## Ba2Au7Bi in P-4m2, Cd substituting for Bi, 1 in 4
r²SCAN results
substitution energy E<sub>sub</sub>: -0.2 eV

## Al<sub>2</sub>As<sub>3</sub>Ga(100) slab in Pmn2<sub>1</sub>, #31, 10.0 Å thick
TASK results
ionization energy: 5.6 eV

## Co5NiCu10 in Amm2
PET-OMat-S (machine-learned potential) results
formation energy: 0.1 eV/atom

## In8Te3Se4S in Pm
r²SCAN+D3(BJ) results
lattice constant a: 7.107 Å
cell length b: 4.122 Å
unit-cell parameter c: 17.33 Å

## AsIn<sub>3</sub>NSb in Imm2, #44, phosphorus incorporated on the nitrogen sublattice (P<sub>N</sub>), 1 in every 5 substituted
r²SCAN results
electronic DOS in a window of about ±0.4 eV centered on the Fermi energy: 0.159 states/eV per atom

## LiO<sub>6</sub>ScTi<sub>2</sub> in Pmc2<sub>1</sub>, #26, neutral lithium vacancy defect (Vac<sub>Li</sub>), vs. pure elements, 40 atoms/cell
HSE06 results
formation energy: 5.4 eV

## Ge<sub>2</sub>O<sub>6</sub>TiZr in R3m, #160, aluminum incorporated on the germanium sublattice (Al<sub>Ge</sub>) (site 2 of 2), 1 in every 6 substituted
HSE06 results
substitution energy E<sub>sub</sub>: -1.0 eV

## Ga<sub>3</sub>Pt<sub>2</sub>Sc<sub>3</sub>, (10-10) thin film, ~12 Å thick, indexed on the ordered crystal's axes
PBEsol results
lattice constant a: 3.330 Å
cell length b: 7.032 Å
mean nearest-neighbour distance: 2.683 Å
thickness between the outermost atoms: 10.44 Å